Calculated properties

ScYO2Se (space group P2_1/m, no. 11), F(O), site multiplicity 2, Wyckoff letter e, coordinates 0.97 0.25 0.1
functional: r2SCAN with HSE06 band edges
remark: further charges may be stable
(0/+) level relative to the valence band maximum: 2.88 eV
donor ionization energy (0/+): 0.37 eV

Sr3As4 (strontium arsenide) (space group Fdd2, no. 43), Ge(As), site multiplicity 16, Wyckoff letter b, coordinates 0.09, 0.5, 0.0
functional: DD-RSH-CAM
(0/+) level relative to the valence band maximum: 0.23 eV
donor ionization energy (0/+): 0.97 eV
acceptor ionization energy (-/0): 0.67 eV
(-/0) level's depth below the conduction band minimum: 0.53 eV

BaZn3(BO3)2F2 (space group P-3), (01-12) surface, ending in ZnO2F over O
functional: r2SCAN meta-GGA
energy of occupied surface states above the valence band maximum: 1.00 eV
half the trace of the surface stress tensor (tensile positive): 0.2 N/m

BiCu3S3 (space group P212121), Cr on Cu's site, site 4a at 0.06 0.17 0.6, in the growth that favours it most
functional: r2SCAN with HSE06 band edges
E_form (EF at midgap): 1.67 eV

ferroelectric orthorhombic zirconia, Zr(i)
functional: HSE06 hybrid DFT
remark: further charges may be stable
(2+/4+) level relative to the valence band maximum: 3.59 eV
(2+/4+) level's depth below the conduction band minimum: 1.91 eV
(+/2+) level relative to the valence band maximum: 3.67 eV
(+/2+) level's depth below the conduction band minimum: 1.84 eV
(0/+) level relative to the valence band maximum: 4.00 eV
donor ionization energy (0/+): 1.51 eV

LiPrO2 (space group P21/c), Fe on Li's site, in the growth that favours it most
functional: r2SCAN with HSE06 band edges
remark: further charges may be stable
E_f(q = -3, EF = E_VBM): 16.36 eV

hexagonal Ga2S3 (space group P61), O on S's site, site 6a at 0.01 0.67 0.71
functional: r2SCAN with HSE06 band edges
zero-phonon line for electron capture in charge state +1: 2.74 eV
dFC (electron capture, initial charge state +1): 0.49 eV
⟨ħω⟩ (e⁻ capture, initial q = +1): 33 meV
lower bound to the Huang-Rhys S factor for electron capture at a centre in charge state +1: 14.9
classical barrier for nonradiative electron capture in the +1 charge state: 2.60 eV
emission peak energy for radiative electron capture in charge state +1: 2.25 eV

MnV2O4 (manganese vanadium oxide) (space group I4_1/a, no. 88), (101) slab, outermost layer a half-occupied layer of V, subsurface Mn, from the bulk band edges
functional: r2SCAN+U
ionization energy: 3.5 eV

Zr2RuAl3 intermetallic (space group P6_3/mmc, no. 194), (10-10) slab, outermost layer Zr2Al, subsurface 2 Al
functional: r2SCAN meta-GGA
half the trace of the surface stress tensor (tensile positive): 2.7 N/m

rock-salt YbS (space group Fm-3m), (110) surface, ending in YbS over YbS
functional: r2SCAN meta-GGA
half the trace of the surface stress tensor (tensile positive): 0.5 N/m

Ga2TeSe2 (space group I41md), Te on Se's site, in the growth that favours it most
functional: r2SCAN+rVV10 with HSE06 band edges
E_form (EF at midgap): 0.14 eV

1T-titanium disulfide, H(i)
functional: HSE06 hybrid DFT
(0/+) level relative to the valence band maximum: 0.62 eV
donor ionization energy (0/+): 0.00 eV